DFT results

According to r2SCAN, cubic Ba2ScGeO6 (Fm-3m, #225) has a bulk modulus of 154 GPa.
At the r2SCAN level, monoclinic Fe2Pd8Sn (C2/m, #12) shows a states at Fermi level with spin-orbit coupling of 0.51 per eV per atom.